Calculations on Sc6WBi2 in P-62m with DFT-r2SCAN yield a wavelength (dip in reflectance) of 520 nm and a reflectance (dip in reflectance) of 42 %.